Computed values

Crystal & Space group & Theory & Result \\
\hline
Ag$_{3}$In$_{2}$Sn & Cmcm & r2SCAN & In-site V$_{zz}$ -10.3 ×10²¹ V/m²; EFG asymmetry (In) 0.47; In quadrupolar coupling constant C$_{Q}$ (absolute value) 192 MHz; highest-frequency In NQR line 31.4 MHz; Sn-site V$_{zz}$ -10.1 ×10²¹ V/m²; EFG asymmetry (Sn) 0.68 \\
tetragonal perovskite KMnF$_{3}$ & I4/mcm & r²SCAN+U shifted to the HSE06 gap & direct absorption onset at α = 1 μm⁻¹ 6.31 eV; computed blueshift of the absorption onset from the bandgap 1.10 eV; direct absorption onset at α = 10 μm⁻¹ 6.86 eV; coefficient of direct absorption for 589 nm light 0.00 per μm; theoretical maximum power conversion efficiency of a 0.5 μm thick solar cell from direct absorption 0.0 % \\
BaHf(PO$_{4}$)$_{2}$ & P$\bar{3}$m1 & r²SCAN + spin-orbit coupling & valence-band spin-splitting energy 0.00 meV; linear-in-k valence-band spin-splitting parameter 0.00 eV Å; conduction band spin-splitting energy 0.00 meV; spin-splitting parameter α of the conduction band 0.00 eV Å \\
NbPt$_{2}$Cu & P4/mmm & r2SCAN & abs. cross section per particle volume (small sphere in water, 400–700 nm) 12 μm²/μm³; abs. cross section per particle volume (small sphere in water, 700–1350 nm) 3.9 μm²/μm³ \\
Sc$_{6}$CoSb$_{2}$ & P$\bar{6}$2m & r2SCAN & intensity reflection coefficient at 450 nm 40 %; intensity reflection coefficient at 550 nm 42 %; intensity reflection coefficient at 633 nm 46 %; intensity reflection coefficient at 650 nm 46 % \\
Rb$_{2}$AgCdBr$_{5}$ & Cmc2$_{1}$ & r²SCAN + spin-orbit coupling & valence-band spin-splitting energy 0.00 meV; linear-in-k valence-band spin-splitting parameter 0.11 eV Å; conduction band spin-splitting energy 0.00 meV \\
BaSrAuAs & F$\bar{4}$3m & r²SCAN + spin-orbit coupling & r2SCAN E$_{g}$ w/ SOC 0.73 eV \\
Mg$_{3}$Au$_{4}$In & P4/mmm & r2SCAN & bulk modulus B$_{0}$ 95 GPa \\
CsRh$_{2}$F$_{7}$ & C2/c & r2SCAN & cell volume per atom 14.8 A^3/atom \\
SrGa2Si2O8 & P21/c & r2SCAN & Sr-site V$_{zz}$ -4.32 ×10²¹ V/m²; EFG asymmetry (Sr) 0.97; Sr quadrupolar coupling constant C$_{Q}$ (absolute value) 31.9 MHz; highest-frequency Sr NQR line 4.88 MHz \\
LiCa$_{3}$FeO$_{6}$ & R$\bar{3}$c & r²SCAN+U & energy above hull (E$_{hull}$) 0.0 meV atom⁻¹; volumetric mass density 3.73 g/cm3 \\
CaMn$_{4}$O$_{8}$ & P$\bar{1}$ & r²SCAN+U & electron effective mass at 4° from the c axis 0.79 mₑ; effective mass of conduction electrons along a direction inclined 18° to the reciprocal lattice vector a* 2.0 mₑ \\